Computed values

the SiH3CH3* → SiH2CH3* + H* step on Si-terminated NbSi2(10-12) at a CH3 precoverage of 7.8 nm⁻² (slab area 1.53 × 10⁻¹⁴ cm² per cell) was studied in optB88-vdW//rev-vdW-DF2 (remark: the same calculation in rev-vdW-DF2 missed its lab check on clean surfaces' barriers; the barrier may be far too high, as the path may not begin at the reactant's lowest pose; the surface itself rearranges; the layer rearranges into a higher form than its reference, and a lower one may exist; may include a further rebuilding of the surface; any barrier to entering the layer is left out), where its energy of the transition state relative to the gas-phase reactant equals 0.24 eV.
The La_Hf–N_O center in baddeleyite-type HfO2 (charge -1, spin 1/2, on the O site with 4 Hf at a mean 2.20 Å, about C1 symmetry, nucleus: O with 4 Hf at 2.11 to 2.32 Å, 2.58 Å from the atom with the most spin) was studied in HSE06 (remark: this charge is never the stable one), where its isotropic ¹⁷O hyperfine coupling a equals -15.0 MHz, its axial ¹⁷O hyperfine coupling b (A∥ = a + 2b) equals -5.62 MHz, its quadrupole coupling eQVzz/h of ¹⁷O equals -0.82 MHz, its field-gradient asymmetry η equals 0.85, its net spin on the atom (in its Voronoi cell) equals 0.032 electrons and its net s spin on the atom (in its PAW sphere) equals 0.002 electrons.
an O vacancy near the interface of amorphous SiO2 on β-Ga2O3(010) (2.4 Å into the β-Ga2O3 from interface 1, at a site bonded to 4 Ga) was studied in HSE06 (remark: one site in one model), where its net spin moment (charge state +1) equals 1 μB, its shortest distance across the vacancy, Ga-Ga (charge state +1) equals 2.99 Å and its largest Hirshfeld spin of one atom, on Ga (charge state +1) equals 0.31 μB.
An O atom (bonded to 2 Ga and 1 Zn; 3.09 Å from the defect) at an O vacancy (charge 0; the missing O was bonded to 3 Ga; nearest metals Ga at 1.4 Å, Ga at 1.9 Å, Ga at 2.7 Å, Zn at 3.2 Å and Ga at 3.5 Å) in amorphous gallium-zinc oxide (2:1 Ga:Zn) was studied in HSE06 on r2SCAN geometries (remark: such values missed their lab check; a learned potential made the glass), where its quadrupole coupling C_Q of ¹⁷O equals 5.23 MHz.
A Br atom (in Br3Si; bonded to Si) of reacted SiBr4 (split into Br3Si (on Ti) and Br (on Ti)) on bare TiN(100) (coverage 0.86 per nm²) was studied in PBEsol ΔSCF on r2SCAN+rVV10 geometries (remark: its lab check passed, but had no case like this; other products may be lower; a charge-transfer final state, so the main line may lie higher), where its core-level Br 3d5/2 binding energy (from the Fermi level, calibrated to one measured line) equals 69.71 eV.
the gas-phase ligand exchange RhH2F4 + AlH3 → RhH3F3 + AlH2F was studied in CCSD(T)//ωB97X-D3(BJ) (remark: not checked against measurements; a species has a lower, rearranged form; a species is a high-lying quartet, not what would really form), where its reaction enthalpy at 298 K equals -339.2 kJ/mol.
Within HSE06 on r2SCAN geometries, GaP (F-43m) with Sn on 6.25% of the Ga sites (1.5×10²¹ cm⁻³) (periodic array of neutral dopants, at the undoped r2SCAN lattice, no spin-orbit coupling) (remark: this method missed its lab check) is found to have a theoretical change in the band gap on doping (between the host-like band edges) of -0.109 eV.
One Kr atom in MgSiO3 in non-crystalline form (at one cell's bottleneck, in a ring of 4 Mg, 3 Si and 7 O atoms, centred 1.56 Å from the nearest atom of the undisturbed glass, closest contact Kr to O 2.58 Å, at the transition state) was studied in r2SCAN+rVV10 (remark: a learned potential made the glass; bonds of the glass change; a lower path may be missing), where its Bader charge of Kr equals -0.02 e, its largest displacement of an atom of the glass equals 1.62 Å and its strain energy of the glass equals 2.57 eV.
Within r2SCAN molecular dynamics, the recoil ejection of HCl from the surface of originally bare, Si–O–Si-bridged α-quartz SiO2(0001) to which HCl has been added at 7.0 per nm² (centre-of-mass kick of HCl away from the surface along its normal, HCl not covalently bonded, Cl uppermost, 1.44 nm² cell, 0 K) (remark: not checked against measurements; may be off, as the trajectory didn't conserve energy well) is found to have an outward kinetic energy left to the ClH(ClH)2 once it has escaped (estimated after a recoil of 0.1972 eV) of 0.01 eV.
Within r²SCAN, Hf in P63/mmc, hexagonal ((0001)[2-1-10] shear loading, all other σ_ij = 0) is found to have a distance between the Hf-Hf neighbours that the load stretches most (at 0% shear strain) of 3.121 Å, a distance between the Hf-Hf neighbours that the load stretches most (at 1.4% shear strain) of 3.140 Å, a distance between the Hf-Hf neighbours that the load stretches most (at 3.5% shear strain) of 3.169 Å, a distance between the Hf-Hf neighbours that the load stretches most (at 7% shear strain) of 3.222 Å, a distance between the Hf-Hf neighbours that the load stretches most (at 10.5% shear strain) of 3.279 Å and a distance between the Hf-Hf neighbours that the load stretches most (at 14% shear strain) of 3.342 Å.
Within r²SCAN, La on Hf's site next to interstitial H in HfSiO4 in I41/amd (charge 0, atom: O with 1 Si at 1.60 Å, 1 Hf at 2.15 Å and 1 La at 2.29 Å, 2.3 Å from the defect) is found to have a Bader charge of O (ground state) of -1.49 e and a change in the Bader charge of O (from the perfect crystal) of -0.01 e.
Within HSE06 + one-dimensional multiphonon theory, a V_As center in B3 AlAs (spin magnetic moments of 1 and 0 μB in charge states 0 and -1, respectively) (remark: one charge is never the lowest (negative U); other routes probably dominate; such values missed their lab check badly, and real capture can be far faster) is found to have a direct multiphonon capture cross-section at 300 K (electron capture at charge 0) of 3.6e-20 cm², a direct multiphonon capture cross-section at 150 K (electron capture at charge 0) of 1.7e-20 cm², a direct multiphonon capture cross-section at 450 K (electron capture at charge 0) of 4.5e-20 cm², a direct multiphonon capture coefficient at 300 K (electron capture at charge 0) of 7.1e-13 cm³/s and an activation energy of the capture cross-section near 300 K (electron capture at charge 0) of 0.02 eV.
O vacancy in the vicinity of the a-HfO2/a-La2O3 interface (d = 2.3 Å from interface 1 into a-La2O3, local coordination 4 × La) was studied in HSE06 (remark: one site in one model; this method missed its lab check), where its isotropic La-139 hyperfine coupling of the atom with the most spin (charge state -1) equals 71.6 MHz.
An In atom (neighbours O at 2.04, 2.13, 2.24, 2.27 and 2.30 Å; H at 1.84 Å; nearest metal In at 3.18 Å; 1.84 Å from the defect) at interstitial H (charge -1; as H on metal; nearest metals In at 1.8 Å, In at 2.0 Å, Ga at 2.7 Å, In at 3.5 Å and In at 3.6 Å) in amorphous indium-gallium oxide (2:1 In:Ga) was studied in HSE06 on r2SCAN geometries (remark: such values missed their lab check, which had only other elements; a learned potential made the glass; usually not the lowest form at this charge; includes a lasting rearrangement of the glass), where its quadrupole coupling C_Q of ¹¹⁵In equals -273 MHz and its field-gradient asymmetry η equals 0.80.
Within HSE06, interstitial O near the Ge(001)/GeO2 interface (3.8 Å into the Ge from interface 1, bonded to 2 Ge at charge 0) (remark: one site in one model) is found to have a net spin moment (charge state 0) of 0.00 μB, a length of the O atom's shortest bond, to Ge (charge state 0) of 1.768 Å and an intrinsic atomic orbital (IAO) charge of the O atom (charge state 0) of -0.83 e.
The Ge_Al–Hf_Al center in alpha-Al2O3 (charge -1, spin 1/2, about C3 symmetry, nucleus: Hf with 6 O at 2.00 to 2.17 Å, part of the defect, 2.7 Å from the atom with the most spin) was studied in PBEsol on HSE06 geometries (remark: the isotropic part lacks core polarization), where its isotropic ¹⁷⁷Hf hyperfine coupling a equals 69.7 MHz and its axial ¹⁷⁷Hf hyperfine coupling b (A∥ = a + 2b) equals 6.18 MHz.
Within HSE06 ΔSCF on r2SCAN geometries, a Zn atom (neighbours O at 1.97, 2.00 and 2.03 Å; H at 1.64 Å; nearest metal Zn at 2.97 Å; 1.64 Å from the defect) at interstitial H (charge -1; as H on metal; nearest metals Zn at 1.6 Å, Zn at 1.8 Å, Zn at 2.9 Å, In at 2.9 Å and In at 3.1 Å) in amorphous indium-zinc oxide (2:1 In:Zn) (remark: not checked against measurements; a learned potential made the glass; usually not the lowest form at this charge; without the cell's charged background, about 0.2 eV higher per unit of positive charge) is found to have a core-level Zn 2p binding-energy shift (relative to its element's mean in the defect-free film) of 0.36 eV.
O3 on C2H5-precovered Ru(0001) (4.9 C2H5/nm²) (slab area 1.02 × 10⁻¹⁴ cm² per cell) was studied in optB88-vdW//rev-vdW-DF2 (remark: the same calculation in rev-vdW-DF2 missed its lab check on clean surfaces; includes a transfer of charge that depends on the cell, and is probably overstated; an adsorbed state may be short-lived; only a state on top of the layer, and a chemisorbed one may have been missed; it may split as it lands; the layer has a lower arrangement that the search missed; the search may have missed a lower arrangement of the layer), where its adsorption energy (negative if bound) equals -1.14 eV.
the bimolecular gas-phase exchange Si(CH3)(OCH3)3 + Al(CH3)3 → Si(CH3)2(OCH3)2 + Al(CH3O)(CH3)2 was studied in CCSD(T)//ωB97X-D3(BJ) (remark: not checked against measurements), where its reaction enthalpy at 298 K equals -29.5 kJ/mol.
Within LAK on r2SCAN geometries, a Zn atom (bonded to 4 O; 3.34 Å from the defect) at an O vacancy holding two H (charge 0; as two H on metals; the missing O was bonded to 2 In and 2 Zn; nearest metals Zn at 1.9 Å, In at 2.4 Å, Zn at 2.6 Å, In at 2.8 Å and Zn at 3.0 Å) in amorphous In-Zn oxide (In:Zn = 1:2) (remark: such values missed their lab check; a learned potential made the glass) is found to have a quadrupole coupling C_Q of ⁶⁷Zn of -16.5 MHz.
B on La's site in rhombohedral LaAlO3 in R-3c (with the pure elements as reservoirs) was studied in r2SCAN with HSE06 band edges (remark: a lower state may be missing; not checked against measurements), where its formation energy with Fermi level in mid gap equals 6.20 eV and its most stable charge with Fermi level in mid gap equals 0.00 e.
antipolar orthorhombic (Pbca) Hf0.5Zr0.5O2 with uncompensated vacancies on 1.56% of the O sites (clamped to the polar phase's (111) plane at 0% biaxial strain, in its own lowest orientation, one quasi-random Hf16Zr16O63 cell) was studied in r2SCAN+rVV10, where its mean Bader charge of Hf equals 2.73 e, its mean Bader charge of Zr equals 2.61 e and its mean Bader charge of O equals -1.36 e.
An ordered monolayer of the phosphonic acid C7H9O3P (R-PO(OH)2 → RPO3H* + ½ H2, R = benzyl) on adsorbate-free Co(0001) surface (molecular coverage 3.81 nm⁻², 2 per periodic cell) was studied in r2SCAN+rVV10 on rev-vdW-DF2 geometries (remark: not checked against measurements; uncertain by about 0.2 μB), where its change in the ferromagnetic slab's spin moment on coating equals 0.4 μB per molecule.
Within PW6B95-D3(BJ)//ωB97X-D3(BJ), the InCl3·(CH3)3CNH2 adduct preceding gas-phase protolysis to In((CH3)3CNH)Cl2 and HCl (singlet state) (remark: not checked against measurements) is found to have an enthalpy at 298 K relative to the separated reactants of -135.2 kJ/mol.
N on O's site next to Si on La's site in hexagonal La2O3 in P-3m1 (charge +3, spin 1/2, on the O site with 4 La at a mean 2.39 Å, about C1 symmetry, nucleus: La with 6 O at 2.30 to 2.71 Å and 1 N at 2.71 Å, 2.71 Å from the atom with the most spin) was studied in PBEsol on HSE06 geometries, where its net spin on the atom (in its Voronoi cell) equals 0.003 electrons.
Os diffusion by exchange with a vacancy in HfC (hafnium carbide) in Fm-3m, cubic (substitutional on the Hf site, paired with V_Hf) was studied in PBEsol on r2SCAN geometries (remark: not checked against measurements), where its solute-vacancy binding energy (positive if they attract) equals 1.90 eV.
Within r²SCAN, a Zn atom (bonded to 4 O; 2.04 Å from the defect) at an O vacancy with one H 4.1 Å away (charge +1; as H on metal; the missing O was bonded to 2 Ga and 1 Zn; the metals nearest to the vacant site are Zn at 2.0 Å, Ga at 2.5 Å, Ga at 3.3 Å, In at 3.6 Å and In at 3.7 Å) in low-density non-crystalline InGaZnO4 (mass density 4.75 g/cm³) (remark: such values missed their lab check; a learned potential made the glass; includes a lasting rearrangement of the glass) is found to have a quadrupole coupling C_Q of ⁶⁷Zn of -32.0 MHz and a field-gradient asymmetry η of 0.79.
the reaction of the F⁻ anion with MoO2(OH)–OMoO2OH (model compound for MoO3) that cleaves the Mo–O linkage in water (with 4 extra explicit water molecules and 1 M etchant, route where the new group first attaches to the metal) was studied in r2SCAN-D4/SMD//B3LYP-D4 (remark: this method missed its lab check; includes the metal's uptake of water; the metal may hold too few waters; forms with a further bridge, which can be much lower, were left out), where its Gibbs energy of the reactant complex relative to the separated reactants (25 °C) equals -43.9 kJ/mol, its Gibbs energy of the first transition state relative to the separated reactants (Mo-F forms and H transfer, 25 °C) equals -40.3 kJ/mol, its Gibbs energy of the intermediate relative to the separated reactants (with the bond whole and a new group other than water on the metal, 25 °C) equals -65.0 kJ/mol, its Gibbs energy of the second transition state relative to the separated reactants (Mo-O breaks and H transfer, 25 °C) equals -36.4 kJ/mol and its Gibbs energy of the product complex relative to the separated reactants (25 °C) equals -46.8 kJ/mol.
Within r²SCAN, a Ga atom (with a share of the trapped electrons; neighbours O at 1.89, 1.90 and 1.90 Å; nearest metal Ga at 2.45 Å; 1.54 Å from the defect) at an O vacancy holding one H (charge -1; as H on metal; the missing O was bonded to 3 Ga; nearest metals Ga at 1.5 Å, Ga at 1.7 Å, Ga at 2.0 Å, Ga at 3.1 Å and Ga at 3.3 Å) in am-Ga2O3 (remark: such values missed their lab check; a learned potential made the glass; metals trap two of the electrons) is found to have a quadrupole coupling C_Q of ⁷¹Ga of -24.5 MHz and a field-gradient asymmetry η of 0.34.
W on As's site in monoclinic As2Se3 in P21/c (on the 4e site with 3 Se neighbours at a mean 2.43 Å) was studied in r2SCAN+rVV10, where its distance from the W atom to its nearest neighbour, Se (charge +3) equals 2.28 Å, its displacement of the W atom from the lattice site (charge +3) equals 0.78 Å, its distance from the W atom to its nearest neighbour, Se (charge +2) equals 2.29 Å, its displacement of the W atom from the lattice site (charge +2) equals 0.81 Å, its distance from the W atom to its nearest neighbour, Se (charge 0) equals 2.41 Å and its displacement of the W atom from the lattice site (charge 0) equals 0.88 Å.
An O atom (bonded to 1 In, 1 Ga and 1 Zn; 3.64 Å from the defect) at an O vacancy (charge +2; the missing O was bonded to 2 In and 1 Ga; nearest metals In at 2.2 Å, Ga at 2.8 Å, In at 3.0 Å, Zn at 3.2 Å and Ga at 3.3 Å) in amorphous 1:3:2 indium-gallium-zinc oxide was studied in r²SCAN (remark: such values missed their lab check; a learned potential made the glass), where its quadrupole coupling C_Q of ¹⁷O equals 4.42 MHz and its field-gradient asymmetry η equals 0.59.
O-deficient site (V_O) with added H close to the a-HfO2/a-Al2O3 interface (at a depth of 5.5 Å in amorphous HfO2 from interface 1) was studied in HSE06 (remark: one site in one model; a lower structure may be missing; the passivant doesn't stay bonded at the defect; includes a wider rearrangement of the stack; an unsure charge correction; not checked against measurements), where its binding energy (positive if bound) relative to interstitial H 5.8 Å into the amorphous HfO2 (Fermi level at the VBM of amorphous HfO2) equals -0.16 eV and its binding energy (positive if bound) relative to interstitial H 5.8 Å into the amorphous HfO2 (Fermi level at mid-gap of amorphous HfO2) equals -0.16 eV.